| crystal | symmetry | system | functional | remark | result |
|---|---|---|---|---|---|
| beta-AgVO3 | Cm, No. 8 | C(O), Wyckoff position 2a (0.43, 0, 0.85) | r2SCAN with HSE06 band edges | - | (4+/3+) thermodynamic transition level above the valence band edge 0.68 eV; (2+/+) thermodynamic transition level above the valence band edge 1.60 eV; (2+/+) thermodynamic transition level below the conduction band edge 1.25 eV |
| GeS | P21/m, No. 11 | Ga(Ge) | DD-RSH-CAM | The perfect crystal gains by a distortion that a defect or a carrier set off in another calculation, so it is probably unstable at 0 K, and these numbers are for the undistorted form | (+/0) thermodynamic transition level above the valence band edge 0.01 eV; (+/0) thermodynamic transition level below the conduction band edge 0.38 eV; (0/−) thermodynamic transition level above the valence band edge 0.04 eV; (0/−) thermodynamic transition level below the conduction band edge 0.35 eV |
| rhombohedral LaAlO3 | - | (V(O) + N(O)) complex | r²SCAN | - | (3+/2+) thermodynamic transition level above the valence band edge 0.24 eV; (2+/+) thermodynamic transition level above the valence band edge 1.07 eV; (+/0) thermodynamic transition level above the valence band edge 2.95 eV; (0/−) thermodynamic transition level above the valence band edge 3.36 eV |
| BaGaSnH | P3m1, No. 156 | Ga(i) | HSE | further charges may be stable | (3+/+) thermodynamic transition level above the valence band edge 0.19 eV; (3+/+) thermodynamic transition level below the conduction band edge 0.63 eV; (+/0) thermodynamic transition level above the valence band edge 0.82 eV; (+/0) thermodynamic transition level below the conduction band edge 0.00 eV |
| low quartz (SiO2) | - | (Al(Si) + Al(Si)) complex | HSE | the host may rearrange around Al_Si–Al_Si(+1) | (+/0) thermodynamic transition level above the valence band edge 0.23 eV; (+/0) thermodynamic transition level below the conduction band edge 7.58 eV |
| CdAlSbS | R3m, No. 160 | V(Cd) | DD-RSH-CAM | further charges may be stable | (−/2−) thermodynamic transition level above the valence band edge 0.58 eV; (−/2−) thermodynamic transition level below the conduction band edge 0.67 eV |
| BaLa2ZnO5 | I4/mcm, No. 140 | Ba(La) | r2SCAN with HSE06 band edges | further charges may be stable | (0/−) thermodynamic transition level above the valence band edge 0.63 eV; (0/−) thermodynamic transition level below the conduction band edge 4.02 eV |
| SrZn2As2 | P-3m1, No. 164 | H(i) | HSE | - | (+/−) thermodynamic transition level above the valence band edge 0.45 eV; (+/−) thermodynamic transition level below the conduction band edge 0.70 eV |